Calculations on BaVNiP2 (#119) (biaxial ε_∥ = -1%, (001) plane) with OFR2 yield a density of states within about 0.2 eV of the Fermi level of 0.400 states/eV per atom, a spin polarisation near the Fermi level of 57.91 % and a largest spin moment on one atom of 1.115 μB.
Calculations on Ga3AlSe2S2 (P3m1) (-1.2% uniaxial strain along [1-100]) with HSE06+D3 yield a mean transverse strain of 0.304 %.